Relaxed structures from a DFT study of Ge on As's site at the Ga core of the 90° Shockley partial in GaAs (F-43m)

They can include metastable forms and reference structures, such as a clean host or a free molecule. Learned potentials proposed many of the starting structures, and made any amorphous part.

The defect in the dipole's cell (As287Ga288Ge, charge +2, net moment 1 μB), relaxed in r2SCAN:
576
Lattice="19.6274 -19.6999 0.0151 21.968 19.6999 -0.0305 0 0 16.0337" pbc="T T T"
Ga 24.922 -12.7 0.006
As 10.981 -10.272 0.013
As 24.886 -10.253 0.007
As 17.969 -10.249 0.009
Ga 20.288 -9.435 0.009
Ga 27.182 -9.434 0.003
As 20.316 -6.976 0.016
As 27.198 -6.988 0.01
Ga 8.591 -6.157 0.003
Ga 22.635 -6.158 0.012
Ga 29.5 -6.192 0.026
Ga 15.681 -6.132 0.017
As 15.782 -3.666 0.034
As 22.75 -3.697 0.014
As 29.558 -3.737 0.018
Ga 18.152 -2.867 0.027
Ga 25.07 -2.866 0.004
Ga 20.807 0.42 0.016
As 35.457 2.824 -0.003
As 21.129 2.865 0.013
As 14.362 2.998 0.009
Ga 23.466 3.701 0.004
Ga 16.646 3.76 0.017
As 30.604 6.091 0.027
As 16.711 6.193 0.017
As 23.578 6.155 0.003
Ga 32.943 6.941 -0.008
Ga 19.008 6.995 0.006
Ga 25.91 6.962 0.003
As 12.134 9.436 -0.006
As 19.023 9.44 0.007
As 25.943 9.423 -0.005
Ga 14.433 10.224 0.033
Ga 28.27 10.236 0.004
Ga 21.321 10.262 -0.006
As 21.278 12.717 -0.014
As 28.241 12.701 -0.018
Ga 16.691 13.473 -0.008
Ga 23.58 13.533 -0.023
As 18.46 -0.418 0.052
Ga 30.59 3.608 0.083
As 14.405 12.659 0.073
Ga 31.871 -3.01 0.217
Ga 13.813 0.632 0.3
As 32.435 -0.622 0.722
Ga 11.568 0.645 1.347
As 34.731 -0.614 1.733
As 12.162 -3.544 1.924
Ga 24.307 0.422 1.944
As 11 2.997 1.881
Ga 13.227 3.89 1.948
As 17 -16.817 2
Ga 19.304 -15.986 2.002
As 19.18 -13.534 2.005
As 26.07 -13.541 1.998
Ga 14.475 -12.749 2.01
Ga 21.484 -12.716 2.004
As 14.464 -10.265 2.008
As 21.442 -10.262 2.008
As 28.31 -10.255 2.003
Ga 30.615 -9.492 2.01
Ga 9.814 -9.423 2.018
Ga 16.797 -9.434 2.016
Ga 23.744 -9.44 2.01
As 30.603 -7.069 2.015
As 16.828 -6.962 2.027
As 23.766 -6.988 2.013
As 9.817 -6.936 2.004
Ga 19.166 -6.155 2.022
Ga 26.068 -6.173 2.01
Ga 12.15 -6.043 1.963
As 4.99 -3.715 1.997
As 19.283 -3.693 2.033
As 26.157 -3.718 2.007
Ga 35.107 -3.032 2.006
Ga 7.305 -2.884 2.013
Ga 21.625 -2.865 2.015
Ga 28.462 -2.932 2.018
Ga 14.602 -2.826 2.028
As 28.782 -0.477 1.953
As 21.943 -0.416 2.003
Ga 4.606 0.414 2.011
Ga 39.297 0.432 1.952
As 4.272 2.865 1.985
As 17.7 2.874 2.028
As 24.629 2.866 1.996
Ga 34.163 3.567 2.003
Ga 6.544 3.711 1.97
Ga 20.015 3.699 2.02
Ga 27.006 3.659 2
As 27.084 6.126 2.001
As 34.106 6.065 1.989
As 20.123 6.153 2.012
As 13.282 6.291 2.008
Ga 29.435 6.923 2.036
Ga 8.712 7.016 1.968
Ga 15.591 7.017 2.017
Ga 22.433 6.979 2.007
As 15.589 9.445 2.032
As 22.465 9.435 2.001
As 29.457 9.408 2.008
Ga 24.779 10.25 1.996
Ga 17.881 10.256 2.012
As 17.837 12.7 2.008
As 24.744 12.709 1.985
Ga 20.122 13.529 1.993
Ga 27.059 13.524 1.984
As 20.012 15.982 1.976
Ga 22.293 16.815 1.967
As 21.996 19.275 1.954
Ga 32.889 -6.292 2.12
As 6.963 -0.425 2.061
As 15.067 -0.39 2.134
Ga 17.414 0.425 2.091
As 31.712 2.766 2.137
As 32.852 -3.863 2.243
Ga 31.03 0.394 2.452
Ge 10.822 -0.33 3.555
Ga 10.922 -2.751 3.932
As 38.095 -0.426 3.897
Ga 27.634 0.401 3.907
Ga 35.705 0.416 3.87
Ga 8.283 0.474 3.948
Ga 9.918 3.808 3.915
As 20.463 -16.826 4.003
Ga 22.753 -15.997 4.001
As 15.683 -13.543 4.009
As 22.632 -13.549 4.006
Ga 18.005 -12.718 4.007
Ga 24.922 -12.729 4.002
As 10.978 -10.28 4.02
As 17.971 -10.258 4.013
As 24.872 -10.284 4.01
Ga 27.16 -9.472 4.007
Ga 13.297 -9.399 4.003
Ga 20.29 -9.443 4.012
As 20.32 -6.985 4.018
As 27.155 -7.041 4.014
As 13.309 -6.906 3.985
Ga 29.463 -6.328 4.019
Ga 22.635 -6.161 4.015
Ga 8.614 -6.125 4.009
Ga 15.664 -6.117 4.031
As 29.454 -3.916 4.007
As 36.242 -3.76 4.029
As 8.578 -3.657 3.998
As 22.746 -3.704 4.015
As 15.749 -3.645 4.049
Ga 3.789 -2.9 4.001
Ga 18.135 -2.856 4.035
Ga 25.062 -2.879 4.007
As 3.471 -0.441 3.985
As 25.33 -0.426 3.983
Ga 1.149 0.421 3.978
Ga 20.843 0.42 4.038
As 28.145 2.821 4.028
As 7.694 2.889 3.967
As 21.143 2.867 4.018
As 35.429 2.856 3.989
As 14.276 3.006 3.986
Ga 16.614 3.734 4.025
Ga 23.48 3.694 4.004
Ga 37.768 3.699 3.968
As 9.87 6.236 3.965
As 16.69 6.179 4.027
As 23.586 6.152 4.006
Ga 32.942 6.929 4.003
Ga 18.996 6.98 4.016
Ga 25.917 6.963 4.003
Ga 12.149 7.05 4.015
As 19.017 9.428 4.013
As 25.95 9.427 3.998
As 12.133 9.469 4.019
Ga 14.446 10.214 4.046
Ga 28.277 10.246 4.004
Ga 21.315 10.254 4.007
As 21.274 12.708 3.998
As 28.259 12.717 3.987
Ga 16.693 13.492 4.02
Ga 23.574 13.524 3.99
As 23.459 15.979 3.974
Ga 18.858 16.822 3.973
As 18.477 -0.409 4.104
Ga 14.061 0.592 4.119
Ga 30.571 3.602 4.132
As 30.596 6.085 4.07
As 14.425 12.639 4.084
Ga 31.663 -3.039 4.247
As 31.145 -0.637 4.774
Ga 11.042 0.654 5.734
As 28.841 -0.624 5.766
As 34.783 -0.478 5.917
As 6.988 -0.402 5.905
Ga 4.634 0.415 5.944
Ga 39.264 0.423 5.914
As 21.993 19.282 5.939
As 16.978 -16.822 6.005
Ga 19.291 -15.995 6.004
As 19.17 -13.541 6.014
As 26.076 -13.536 6.001
Ga 14.512 -12.705 6.013
Ga 21.477 -12.725 6.011
As 21.434 -10.27 6.018
As 28.314 -10.25 6.01
As 14.482 -10.236 6.004
Ga 23.736 -9.451 6.012
Ga 30.612 -9.465 6.04
Ga 9.813 -9.427 6.027
Ga 16.812 -9.425 6.016
As 16.842 -6.963 6.018
As 23.752 -7.001 6.02
As 30.602 -7.04 6.046
As 9.812 -6.94 6.015
Ga 19.177 -6.155 6.021
Ga 26.054 -6.202 6.019
Ga 12.147 -6.063 5.996
As 26.117 -3.757 6.02
As 5.002 -3.712 6.003
As 19.295 -3.698 6.023
As 12.156 -3.568 5.955
Ga 28.417 -3.027 5.992
Ga 7.313 -2.863 5.984
Ga 21.635 -2.87 6.021
Ga 35.081 -2.94 6.016
Ga 14.565 -2.795 6.048
As 21.956 -0.421 6.033
Ga 24.284 0.434 6.008
As 4.286 2.865 5.976
As 17.689 2.88 6.034
As 24.612 2.875 6.017
As 11.002 3.05 5.974
Ga 6.555 3.717 5.971
Ga 20.018 3.695 6.019
Ga 26.972 3.688 6.006
Ga 34.243 3.685 6.032
Ga 13.289 3.836 6.039
As 27.073 6.146 6.015
As 34.16 6.145 6.005
As 20.124 6.153 6.02
As 13.282 6.253 6.019
Ga 8.719 7.017 5.972
Ga 15.588 7.008 6.04
Ga 22.438 6.975 6.011
Ga 29.419 6.952 6.048
As 22.469 9.433 6.009
As 29.451 9.425 6.017
Ga 17.884 10.242 6.019
Ga 24.784 10.248 6.004
As 17.846 12.683 6.013
As 24.751 12.709 5.994
Ga 20.124 13.536 6
Ga 27.067 13.526 5.989
As 20.013 15.992 5.983
Ga 22.296 16.823 5.977
Ga 32.899 -6.28 6.098
Ga 17.283 0.442 6.088
As 31.914 2.821 6.149
As 15.588 9.438 6.051
As 32.867 -3.849 6.175
As 14.826 -0.323 6.237
Ga 32.554 0.442 6.455
As 10.267 -0.417 7.775
Ga 10.844 -2.842 7.926
As 25.487 -0.424 7.948
As 38.238 -0.435 7.949
Ga 27.886 0.414 7.902
Ga 35.938 0.391 7.873
As 20.466 -16.826 8.002
Ga 22.758 -16.001 7.995
As 15.686 -13.532 8.02
As 22.641 -13.546 8.009
Ga 18.007 -12.709 8.02
Ga 24.925 -12.701 7.997
As 10.981 -10.271 8.033
As 24.888 -10.253 8.013
As 17.969 -10.249 8.024
Ga 13.308 -9.42 8.011
Ga 20.288 -9.435 8.022
Ga 27.182 -9.43 8.012
As 20.316 -6.976 8.03
As 27.198 -6.985 8.024
As 13.335 -6.94 7.986
Ga 22.635 -6.157 8.026
Ga 29.501 -6.192 8.043
Ga 8.598 -6.146 8.02
Ga 15.682 -6.136 8.019
As 36.232 -3.785 8.004
As 8.517 -3.682 8.01
As 15.786 -3.67 8.01
As 22.75 -3.696 8.028
As 29.557 -3.737 8.035
Ga 3.821 -2.876 8.01
Ga 18.156 -2.869 8.025
Ga 25.07 -2.865 8.018
As 3.55 -0.413 7.986
As 18.476 -0.42 8.04
Ga 1.173 0.419 7.978
Ga 7.958 0.432 7.971
Ga 20.819 0.423 8.014
As 28.182 2.85 7.986
As 35.457 2.825 8.013
As 7.664 2.89 7.98
As 21.134 2.869 8.028
As 14.386 3.031 8.047
Ga 23.47 3.704 8.019
Ga 37.769 3.711 7.994
Ga 9.885 3.829 7.992
Ga 16.668 3.779 8.048
As 30.603 6.092 8.045
As 9.852 6.248 7.984
As 16.724 6.209 8.042
As 23.581 6.158 8.02
Ga 32.942 6.941 8.012
Ga 12.148 7.027 8.024
Ga 19.019 7.006 8.028
Ga 25.912 6.967 8.02
As 12.137 9.447 8.02
As 19.031 9.45 8.027
As 25.947 9.428 8.013
Ga 28.273 10.242 8.021
Ga 21.328 10.27 8.014
As 21.286 12.725 8.005
As 28.248 12.71 8.001
Ga 16.693 13.476 8.011
Ga 23.589 13.542 7.998
As 23.483 16.001 7.982
Ga 18.856 16.802 7.99
Ga 30.589 3.609 8.101
Ga 14.437 10.23 8.056
As 14.406 12.663 8.093
Ga 31.87 -3.01 8.235
Ga 13.886 0.662 8.365
As 32.432 -0.622 8.739
Ga 11.662 0.662 9.425
As 34.729 -0.613 9.75
As 12.233 -3.583 9.899
As 22.008 19.279 9.949
As 17.003 -16.815 10.013
Ga 19.308 -15.984 10.01
As 19.182 -13.532 10.018
As 26.06 -13.51 10.002
Ga 14.476 -12.747 10.026
Ga 21.486 -12.715 10.012
As 14.465 -10.263 10.022
As 21.441 -10.261 10.022
As 28.306 -10.237 10.017
Ga 30.614 -9.485 10.033
Ga 9.817 -9.414 10.039
Ga 16.798 -9.431 10.029
Ga 23.744 -9.442 10.02
As 30.603 -7.063 10.035
As 16.827 -6.958 10.038
As 23.764 -6.988 10.027
As 9.828 -6.922 10.021
Ga 19.166 -6.152 10.034
Ga 26.066 -6.171 10.024
Ga 12.173 -6.074 9.972
As 5.028 -3.686 10.022
As 19.281 -3.689 10.042
As 26.154 -3.716 10.024
Ga 35.106 -3.03 10.024
Ga 21.624 -2.863 10.028
Ga 28.459 -2.931 10.035
Ga 7.349 -2.834 10.043
Ga 14.668 -2.823 10.02
As 28.779 -0.476 9.971
As 21.941 -0.413 10.014
Ga 4.656 0.423 10.019
Ga 24.305 0.423 9.958
Ga 39.305 0.434 9.959
As 4.259 2.867 9.995
As 17.722 2.877 10.048
As 24.63 2.868 10.012
As 10.996 2.976 9.953
Ga 34.164 3.567 10.02
Ga 20.029 3.705 10.039
Ga 27.007 3.662 10.018
Ga 6.507 3.752 9.955
Ga 13.238 3.866 10.013
As 27.087 6.13 10.018
As 34.107 6.065 10.007
As 20.133 6.158 10.032
As 13.284 6.275 10.039
Ga 8.704 7.039 9.978
Ga 15.591 7.012 10.045
Ga 22.442 6.987 10.026
As 22.475 9.444 10.02
As 29.462 9.416 10.025
Ga 17.881 10.255 10.031
Ga 24.789 10.263 10.015
As 17.838 12.7 10.026
As 24.762 12.725 10.005
Ga 20.124 13.531 10.01
Ga 27.08 13.55 10.006
As 20.015 15.984 9.993
Ga 22.296 16.818 9.982
Ga 32.889 -6.289 10.14
As 7.055 -0.367 10.098
As 15.177 -0.404 10.134
Ga 17.477 0.425 10.09
Ga 29.437 6.929 10.055
As 15.589 9.441 10.054
As 31.712 2.766 10.154
As 32.852 -3.86 10.261
Ga 31.028 0.395 10.47
As 11.682 -0.372 11.705
Ga 11.139 -2.791 11.947
As 38.1 -0.425 11.905
Ga 27.629 0.402 11.925
Ga 35.709 0.417 11.884
As 20.455 -16.824 12.016
Ga 22.741 -15.988 12.014
As 15.685 -13.541 12.025
As 22.626 -13.542 12.021
Ga 18.007 -12.715 12.023
Ga 24.913 -12.721 12.018
As 10.983 -10.278 12.037
As 17.97 -10.254 12.03
As 24.867 -10.277 12.026
Ga 27.155 -9.463 12.023
Ga 13.304 -9.401 12.023
Ga 20.29 -9.44 12.028
As 20.316 -6.981 12.035
As 27.151 -7.034 12.031
As 13.32 -6.911 12.008
Ga 29.46 -6.323 12.037
Ga 22.633 -6.161 12.032
Ga 8.666 -6.051 12.029
Ga 15.673 -6.115 12.048
As 29.452 -3.912 12.024
As 36.241 -3.76 12.045
As 22.74 -3.702 12.032
As 8.682 -3.54 12.019
Ga 3.791 -2.894 12.013
Ga 25.057 -2.878 12.025
As 3.467 -0.435 11.974
As 25.323 -0.425 12.002
Ga 1.143 0.423 11.978
As 28.145 2.822 12.045
As 14.289 2.891 11.998
As 21.153 2.869 12.037
As 35.432 2.857 12.005
As 7.615 3.01 11.989
Ga 16.593 3.701 12.043
Ga 23.487 3.7 12.023
Ga 37.771 3.701 11.983
Ga 9.886 3.851 11.956
As 16.686 6.152 12.045
As 23.596 6.16 12.024
As 9.853 6.268 11.975
Ga 32.943 6.93 12.019
Ga 12.146 7.046 12.038
Ga 18.989 6.97 12.034
Ga 25.927 6.977 12.02
As 19.015 9.42 12.03
As 25.968 9.446 12.015
As 12.132 9.467 12.038
Ga 21.313 10.252 12.023
Ga 28.299 10.278 12.021
As 21.275 12.707 12.014
As 28.3 12.763 12.005
Ga 16.692 13.491 12.037
Ga 23.576 13.526 12.005
As 23.462 15.982 11.989
Ga 18.857 16.822 11.988
As 15.764 -3.645 12.069
Ga 18.147 -2.852 12.053
As 18.499 -0.407 12.125
Ga 14.022 0.432 12.118
Ga 20.854 0.421 12.059
Ga 30.571 3.603 12.149
As 30.598 6.087 12.087
Ga 14.444 10.212 12.065
As 14.424 12.638 12.101
Ga 8.026 0.617 12.162
Ga 31.662 -3.037 12.264
As 31.144 -0.636 12.792
Ga 10.402 0.646 13.477
As 28.839 -0.623 13.783
As 34.787 -0.477 13.932
Ga 39.261 0.423 13.925
As 10.948 2.98 13.948
As 21.988 19.282 13.945
As 16.977 -16.823 14.022
Ga 19.288 -15.993 14.023
As 19.169 -13.539 14.031
As 26.057 -13.508 14.032
Ga 14.514 -12.704 14.032
Ga 21.476 -12.722 14.031
As 21.432 -10.268 14.036
As 14.483 -10.234 14.027
As 28.307 -10.238 14.026
Ga 23.735 -9.452 14.035
Ga 9.817 -9.421 14.039
Ga 16.813 -9.421 14.036
As 16.841 -6.957 14.043
As 23.75 -7.001 14.039
As 9.824 -6.929 14.034
Ga 19.176 -6.151 14.043
Ga 26.052 -6.202 14.039
Ga 12.164 -6.072 14.029
As 26.115 -3.756 14.037
As 5 -3.716 14.012
As 12.211 -3.578 14.029
Ga 28.415 -3.026 14.01
Ga 7.316 -2.868 14
Ga 21.632 -2.868 14.043
Ga 35.081 -2.939 14.032
As 6.815 -0.432 14.009
Ga 4.507 0.427 13.988
Ga 24.28 0.433 14.031
As 4.25 2.879 14.002
As 17.694 2.868 14.049
As 24.613 2.876 14.036
Ga 13.257 3.748 14.011
Ga 20.016 3.691 14.036
Ga 26.973 3.689 14.023
Ga 34.246 3.684 14.048
Ga 6.509 3.754 14.029
As 20.124 6.148 14.036
As 27.075 6.149 14.031
As 34.162 6.145 14.021
As 13.263 6.188 14.025
Ga 8.706 7.033 13.99
Ga 15.564 6.978 14.048
Ga 22.437 6.974 14.027
As 22.469 9.431 14.025
As 29.455 9.431 14.033
Ga 17.873 10.229 14.033
Ga 24.785 10.247 14.019
As 17.84 12.673 14.028
As 24.751 12.708 14.008
Ga 20.118 13.53 14.014
Ga 27.067 13.525 14.003
As 20.007 15.987 13.996
Ga 22.289 16.821 13.988
Ga 30.609 -9.462 14.055
As 30.601 -7.038 14.062
Ga 32.898 -6.278 14.114
As 19.291 -3.693 14.051
Ga 14.616 -2.785 14.09
As 21.951 -0.42 14.063
Ga 17.294 0.428 14.116
Ga 29.421 6.955 14.063
As 15.577 9.416 14.065
As 32.867 -3.847 14.191
As 31.916 2.822 14.165
As 14.887 -0.329 14.258
Ga 32.557 0.442 14.47
As 10.164 -0.406 15.684
Ga 10.815 -2.808 15.944
Ga 27.886 0.414 15.92
Ga 35.941 0.39 15.889
As 20.455 -16.827 16.027
Ga 22.746 -15.996 16.032
As 15.687 -13.533 16.039
As 22.637 -13.543 16.034
Ga 18.007 -12.71 16.04
Ga 13.307 -9.417 16.036
As 13.334 -6.936 16.025
As 36.231 -3.788 16.019
As 8.505 -3.697 16.022
Ga 3.801 -2.889 16.019
As 3.479 -0.428 16.03
As 25.488 -0.425 15.967
As 38.242 -0.435 15.966
Ga 1.126 0.416 16.006
Ga 7.886 0.393 16.02
As 28.183 2.85 16.003
As 7.645 2.867 15.997
Ga 37.769 3.71 16.012
Ga 9.861 3.821 15.956
As 9.84 6.241 15.986
Ga 12.14 7.013 16.018
As 23.467 15.99 15.993
Ga 18.855 16.801 16.005
